[HSE] MoVW2 (space group Fm-3m, no. 225): computed band gap = 0.00 eV
[optB88-vdW] InOScY2 (space group P4/mmm, no. 123): volume = 20.3 Å³ per atom
[r²SCAN] CTiW (space group Cm, no. 8): density of states within about 0.2 eV of the Fermi level = 0.367 states/eV per atom
[r²SCAN] BaLi2Se2 (space group I4/mmm, no. 139): energy of formation = -1.80 eV per atom
[SCAN] Ir2MgSc3 (space group P4/mmm, no. 123): computed band gap = 0.00 eV
[AM05] CdMgSe3Sn (space group Cm, no. 8) (remark: doubtful: the gap is so narrow that the bands may be crossed or inverted): computed band gap = 0.10 eV
[r²SCAN] GaH5K2 (space group P4/mmm, no. 123): static permittivity = 23.2
[GGA-PBEsol] 15R-CSi, +0.8% biaxial strain in the (11-20) plane: lowest optical phonon at the zone centre (negative if imaginary) = 160.4 cm⁻¹